compound; functional; Br-Si bond length in the transition state (breaking bond) [Å]; magnitude of the TS imaginary frequency with the slab atoms held fixed [cm-1]; net Bader charge on the adsorbate in the activated complex [e]; ZPE correction to Ea,fwd [eV]
the reaction SiBr2I* → SiBrI* + Br* on Mo/Si-terminated tetragonal MoSi2(110); rev-vdW-DF2; 3.32; 24; -0.63; 0.00